DFT results

NbWNi6 [Pmm2]
functional: DFT (r2SCAN)
B0: 251 GPa